Simulation summary

We ran PBEsol on Ti diffusion along the Σ11 (332)[1-10] symmetric tilt grain boundary in bcc Mo (remark: the same calculation in r2SCAN missed its lab check) and found that its Ti_Mo–V_Mo pair migration barrier along [1-10] is 1.84 eV, its Ti_Mo–V_Mo pair migration barrier along [11-3] is 1.49 eV, its Em^[1-10] (Ti interstitial/interstitialcy) is 1.00 eV and its Em^[11-3] (Ti interstitial/interstitialcy) is 0.67 eV.